Q: What does HSE06 give for the carbon-titanium pair (C_O–Ti_In) in bixbyite In₂O₃ (Ia3̄, No. 206) (charge +2, spin 1/2, on the In site with 6 O at a mean 2.19 Å, about C1 symmetry, nucleus: In with 5 O at 2.13 to 2.22 Å and 1 C at 2.46 Å, 2.46 Å from the atom with the most spin)?
A: The ¹¹⁵In nuclear quadrupole coupling constant is 140 MHz, the EFG asymmetry (V_xx − V_yy)/V_zz is 0.71, the Voronoi spin population of the atom is 0.048 electrons, the s contribution to the site's PAW-sphere spin magnetisation is 0.012 electrons, the p-projected spin magnetization within the atom's PAW sphere is 0.021 electrons and the atomic d spin population ρ_d (PAW sphere) is 0.010 electrons.

Task: estimate the PBEsol on HSE06 geometries result for the indium-yttrium pair (In_Hf–Y_Hf) in monoclinic HfO₂ (charge -1, spin 1/2, about C1 symmetry, nucleus: In with 7 O at 2.08 to 2.50 Å, part of the defect, 2.5 Å from the atom with the most spin) (remark: this charge is never the stable one).
Answer: ¹¹⁵In nuclear quadrupole coupling constant 143 MHz and Voronoi spin population of the atom 0.000 electrons